We ran rev-vdW-DF2 on InGaSe2 (Imm2) and found that its E_f is -0.51 eV per atom. When a substitutional Pb impurity at the Sn site (Pb_Sn) in Ca5Sn2Sb (No. 69) (on 1 of 8 sublattice sites) is calculated with LDA (remark: doubtful: it includes the strain energy of another functional's geometry), the substitutional energy is 0.16 eV. When the (100) surface of CaRhBi (Pnma) (7.3 Å film) is calculated with PBEsol, the electronic density of states near the Fermi level (within about 0.2 eV) is 0.534 states/eV per atom. When a substitutional Ag impurity at the Rh site (Ag_Rh) (14-fold site) in Y2Rh5As2 (No. 123) (on 1 of 20 sublattice sites) is calculated with r2SCAN, the lattice parameter along the a axis is 4.209 angstrom, the c lattice constant is 8.752 angstrom, the average distance from the dopant site to its 14 nearest neighbors is 2.984 angstrom and the relative change in volume per atom is 0.774 %.